First-principles data

wurtzite ZnSe [P63mc], (11-20) surface, 6.0 Å film / PET-OMAD-S+D3(BJ) (machine-learned potential) / E_surf: 0.64 J/m2; vs measured: ZnSe (F-43m): surface energy = 0.6 J/m² ((110) face, fracture energy, fracture experiments)
rock-salt CsF [Fm-3m], (110) surface, 8.5 Å film / hybrid DFT (HSE06) / calculated band gap: 5.71 eV; vs measured: bulk CsF (Fm-3m): band gap = 9.8 eV (single crystal, direct)